With revTPSS, we obtain for ordered AlAs0.25Sb0.75 (I-42m) a hole conductivity effective mass (directional harmonic mean) of 0.206 m₀.